Calculated properties

crystal; space group; system; method; specific surface energy [J/m^2]
Nb2Li6O7; #2; (1-20) face; DFT-r2SCAN; 0.87
Ge2Te3; #162; (0001) face; r²SCAN+rVV10; 0.18
Zn2Ni; #189; (21-30) face, spin-unpolarized; DFT-r2SCAN; 1.42
CuLi2GeS4; #121; (103) face; DFT-r2SCAN; 0.40
Hf5Si3N; #193; (11-22) face; DFT-r2SCAN; 2.02
RuGa2CsO6; #63; (001) face; r²SCAN+rVV10; 0.39
Ir5Si4; #2; (1-11) face; DFT-r2SCAN; 1.80
Gd2Mg3Si3O12; I41/acd; (101) surface; DFT-r2SCAN; 1.70
Mn2CoAs3; P-3m1; (01-11) surface; DFT-r2SCAN; 1.04
ZnIn2SnSb4; I-42m; (110) surface; r²SCAN+rVV10; 0.60
SnGe3O8; P-421m; (201) surface; DFT-r2SCAN; 1.06
Al7Ga3Co2Zr2; #25; (010) face, spin-unpolarized; DFT-r2SCAN; 1.65
AlOs4TaTiSc; #123; (312) face; DFT-r2SCAN; 3.08
Pd2Gd2O7; #74; (100) face; DFT-r2SCAN; 1.81
Mn3NiGe3; Pnma; (100) surface; DFT-r2SCAN; 1.40
BeNi2V; #123; (103) face, spin-unpolarized; DFT-r2SCAN; 2.90
CuNiSb2; #51; (013) face, spin-unpolarized; DFT-r2SCAN; 0.74
Co4Ti3Sb3; #44; (011) face; DFT-r2SCAN; 1.72
BeCd4S5; #82; (132) face; DFT-r2SCAN; 0.49
InPb5Cs6Br18; #2; (-212) face; DFT-r2SCAN; 0.16
Os3Nd2SrSi9; #42; (313) face; DFT-r2SCAN; 1.44
cesium oxalate (Cs2C2O4); #55; (011) face; r²SCAN+rVV10; 0.29
Mg4CaBaN4; #164; (0001) face; DFT-r2SCAN; 0.65
Ti2Si; #71; (101) face; DFT-r2SCAN; 1.83